DFT (PBEsol) predicts that Cu2AlGaO4 [P-3m1, #164] has a Hill-averaged shear modulus GH of 70.62 GPa, an E_Hill of 186.6 GPa, a c11 of 267.9 GPa, a c12 of 82.57 GPa and a c13 of 102.5 GPa. DFT (PBEsol) gives CuRhAl2 [P4/mmm] a ρ of 7.003 g/cm³, an average distance from each atom to its closest neighbor of 2.570 angstrom, an a of 4.207 angstrom, a c lattice constant of 2.953 angstrom and a ⟨d⟩ from the Cu site to its 8 NNs of 2.570 angstrom. GFN1-xTB (tight binding) predicts that 4H-germanium [P6_3/mmc, #194] ((0001) plane strained biaxially by +2.4%) (remark: without LO-TO splitting) has a highest Γ-point phonon frequency of 222 1/cm. When unstrained Ge (diamond, Fd-3m) is measured, the highest zone-centre phonon is 300.7 cm⁻¹ (single crystal, 298 K, Raman scattering). SCAN predicts that Zr2VRu3Si3 [Amm2] has a density of states within about 0.2 eV of the Fermi energy of 0.460 states/eV per atom, a spin polarization near the Fermi level of 22.69 % and a maximum local spin moment of 1.494 μB. SevenNet-0+D3(BJ) (machine-learned potential) predicts that Bi5SbSe4Te5 [P3m1] has a cell volume per atom of 31 Å^3/atom. DFT (PBE) gives GaCu2InO4 [P-3m1, #164] a ρ of 6.091 g/cm³, an average distance from each atom to its closest neighbor of 1.922 angstrom, an a of 3.186 angstrom, a c lattice constant of 11.64 angstrom and a ⟨d⟩ from the Ga site to its 6 NNs of 2.075 angstrom. DFT (PBE) predicts that Mo2SeTe3 [P-6m2, #187] (+1% biaxial strain parallel to (0001), zero out-of-plane strain) has a calculated band gap of 0.3 eV. MACE-MPA-0 (machine-learned potential) predicts that Mg4Ni3 [C2/m, #12] ((001) plane strained biaxially by -4.5%) has an elastic strain energy of 8.252 meV atom⁻¹ and an average in-plane stress (σxx + σyy)/2 (tensile > 0) of -1.030 GPa.